1. tantalum(III) nitride (TaN) (P-62m), V_N–I complex: RPBE on rescaled r2SCAN geometries (remark: not checked against measurements; the small cell strains the interstitial, raising its energy; the small cell strains the trapped impurity, raising its energy) log10 of the vacancy-to-host-atom ratio at which half of the iodine is trapped at 100 °C -42.5, log10 of the vacancy-to-host-atom ratio at which half of the iodine is trapped at 400 °C -23.5, log10 of the vacancy-to-host-atom ratio at which half of the iodine is trapped at 800 °C -14.6